Calculated properties

monoclinic Br<sub>3</sub>ClI<sub>2</sub>Ti<sub>2</sub> in Pm (+4.5% [001]/[010] shear strain) was studied in HSE06+D3, where its mean nearest-neighbour (NN) spacing equals 2.537 angstrom, its min. I–1NN distance equals 2.712 angstrom and its maximum first-shell bond length around iodine equals 2.833 angstrom. rhombohedral indium gallium zinc oxide (InGaZnO<sub>4</sub>) in R3m (+3% biaxial strain parallel to (11-20), zero out-of-plane strain) was studied in r2SCAN meta-GGA, where its mean nearest-neighbour (NN) spacing equals 2.028 angstrom, its min. In–1NN distance equals 2.221 angstrom and its maximum first-shell bond length around indium equals 2.253 angstrom. Within r2SCAN+D3(BJ), 1T-tantalum disulphide (-2.25% strain along the [11-20] axis, no transverse cell relaxation) is found to have a mean nearest-neighbour (NN) spacing of 2.454 angstrom, a min. S–1NN distance of 2.454 angstrom and a maximum first-shell bond length around sulfur of 2.464 angstrom. Within r2SCAN+rVV10, Si4H8N2S2 in C2/c (-3% biaxial strain in the (100) plane, other dimensions held) is found to have a mean nearest-neighbour (NN) spacing of 1.561 angstrom, a min. N–1NN distance of 1.467 angstrom and a maximum first-shell bond length around nitrogen of 1.467 angstrom. orthorhombic calcium scandium oxide (CaSc<sub>2</sub>O<sub>4</sub>) in Pnma (+3.6% [100]/[010] shear strain) was studied in r2SCAN meta-GGA, where its mean nearest-neighbour (NN) spacing equals 2.137 angstrom, its min. Sc–1NN distance equals 2.060 angstrom and its maximum first-shell bond length around scandium equals 2.186 angstrom. BaCuPb2 in Cmcm (on the lattice of BaCuSn2) was studied in DFT (PBEsol), where its mean nearest-neighbour (NN) spacing equals 2.839 angstrom and its mean first-shell distance at the Pb site equals 2.742 angstrom. monoclinic As<sub>2</sub>MoP<sub>2</sub>W in Cm (+2.25% biaxial strain parallel to (010), zero out-of-plane strain) was studied in r2SCAN meta-GGA, where its mean nearest-neighbour (NN) spacing equals 2.386 angstrom, its min. As–1NN distance equals 2.328 angstrom and its maximum first-shell bond length around arsenic equals 2.703 angstrom. Within r2SCAN meta-GGA, 15R-zinc monosulfide in R3m (+0.75% [1-100]/[11-20] shear strain) is found to have a mean nearest-neighbour (NN) spacing of 2.332 angstrom, a min. Zn–1NN distance of 2.331 angstrom and a maximum first-shell bond length around zinc of 2.337 angstrom. Within r2SCAN meta-GGA, trigonal As<sub>2</sub>In<sub>3</sub>La in P-3m1 (with the lattice vectors of Li<sub>3</sub>LaAs<sub>2</sub>) is found to have a mean nearest-neighbour (NN) spacing of 2.743 angstrom and a mean first-shell distance at the In site of 2.965 angstrom. orthorhombic Cu<sub>4</sub>NbRu<sub>2</sub>Ta in Pmm2 (+2% strain along the [001] axis, no transverse cell relaxation) was studied in r2SCAN meta-GGA, where its mean nearest-neighbour (NN) spacing equals 2.607 angstrom, its min. Ta–1NN distance equals 2.541 angstrom and its maximum first-shell bond length around tantalum equals 2.765 angstrom. RhTeCl in C2/m (+2.4% shear strain between [001] and [010]) was studied in HSE06+D3, where its mean nearest-neighbour (NN) spacing equals 2.517 angstrom, its min. Cl–1NN distance equals 2.503 angstrom and its maximum first-shell bond length around chlorine equals 2.535 angstrom. tetragonal CuNi<sub>2</sub>Sn in P4/mmm (with the lattice vectors of Pd<sub>2</sub>CuSn) was studied in r2SCAN meta-GGA, where its mean nearest-neighbour (NN) spacing equals 2.772 angstrom and its mean bond length between the Ni site and its 12 nearest neighbours equals 2.791 angstrom. rock-salt CdTe in Fm-3m (+1.6% uniaxial strain along [001], other dimensions held) was studied in r2SCAN meta-GGA, where its mean nearest-neighbour (NN) spacing equals 3.042 angstrom, its min. Te–1NN distance equals 3.042 angstrom and its maximum first-shell bond length around tellurium equals 3.091 angstrom. Within HSE06 hybrid DFT, monoclinic Al<sub>2</sub>AsBiH<sub>2</sub>Rb<sub>2</sub> in Pm (-2.4% strain along the [010] axis, no transverse cell relaxation) is found to have a mean nearest-neighbour (NN) spacing of 2.164 angstrom, a min. Al–1NN distance of 1.655 angstrom and a maximum first-shell bond length around aluminum of 1.659 angstrom. alpha-molybdenum(IV) telluride (+3% [11-20]/[0001] shear strain) was studied in r2SCAN+rVV10, where its mean nearest-neighbour (NN) spacing equals 2.718 angstrom, its min. Mo–1NN distance equals 2.718 angstrom and its maximum first-shell bond length around molybdenum equals 2.723 angstrom. Within HSE06 hybrid DFT, AlVO4 in I41/amd (on the lattice of ScVO4) is found to have a mean nearest-neighbour (NN) spacing of 1.788 angstrom and a mean bond length between the Al site and its 8 nearest neighbours of 2.259 angstrom.